Computed values

monoclinic Fe5Co3NiPd [Cm] was studied in MACE-MPA-0 (machine-learned potential), where its energy of formation equals 0.02 eV per atom.
Within HSE06, trigonal Ba3Sr2In4 [P-3m1] (remark: doubtful: it includes the strain energy of another functional's geometry) is found to have an energy of formation of -0.40 eV per atom.
Within LDA, Rb2Hg4ScAlTe8 [P222] (remark: doubtful: it includes the strain energy of another functional's geometry) is found to have an energy of formation of -0.46 eV per atom.
Hf3Zr3CoSb2 [P-62m] was studied in BLYP (remark: doubtful: it includes the strain energy of another functional's geometry), where its energy of formation equals -0.47 eV per atom.
Within r2SCAN, monoclinic ZnCdHg3STe4 [Cm] is found to have an energy of formation of -0.34 eV per atom.
Within PBEsol, monoclinic Zr3Si2Ge [C2/c] is found to have an energy of formation of -0.98 eV per atom.
Within MACE-MPA-0+D3(BJ) (machine-learned potential), cubic MgCd3Te4 [P-43m] is found to have an energy of formation of -0.46 eV per atom.
Within MACE-MPA-0 (machine-learned potential), orthorhombic GaAl3PSb3 [Amm2] is found to have an energy of formation of -0.23 eV per atom.